At the DFT-LDA level, a neutral cesium vacancy (V_Cs) (next to 2 Br and 4 Cl) in Cs4Cl3Br (I4/mmm) (32-atom cell, from the pure elements) (remark: doubtful: it includes the strain energy of another functional's geometry) shows a formation energy of 5.3 eV.
According to PET-OMat-S (machine-learned potential), Pd2ZrSi2 (I4/mmm) has a volume of 16 Å³/atom.
According to DFT (PBEsol), W substituting for Pd in TiPd2 (I4/mmm) (1 in 18) has a substitution energy of 2.3 eV.
According to PET-MAD-S 1.6 (machine-learned potential), the (001) surface of LaYGe3 (Cmcm) (6.0 Å film) has a surface energy of 1.0 J/m2.
According to DFT (r2SCAN), Ni2InBi3 (P42/mcm) has a density of states within about 0.4 eV of the Fermi level of 0.518 states/eV per atom.
At the r2SCAN+SOC level, the (010) surface of Sc3GeTe2 (C2/c) (12.0 Å film) shows a density of states within about 0.2 eV of the Fermi level of 0.630 states/eV per atom.
At the DFT (PBEsol) level, Ta3MoGa2C2 (P3m1) shows a density of states within about 0.4 eV of the Fermi level of 0.410 states/eV per atom.
According to HSEsol, a thin film exposing the (100) face of BaPt2Zn4 (about 8 Å thick (on the ordered crystal's own axes), with Ga for the outermost Zn) has a computed band gap of 0.0 eV.